compound  space group  system  functional  result  experimental value
cubic perovskite AlLaO3  -  -  DFT-PBEsol  energy of formation -3.41 eV/atom  AlLaO3 (perovskite, R-3c): formation enthalpy -1801.6 kJ/mol (298 K)
ZnSO4  F-43m, #216  4.5 GPa  PBEsol+D3  calculated smallest direct gap 5.010 eV  -
AlTaO4  Cmc21  -0.75% biaxial strain in the (001) plane  vdW-DF-C09  calculated band gap 3.39 eV  -
AlGa2BN4  Cm, #8  -  DFT-PBE  mean electron mass 0.30 m_e  -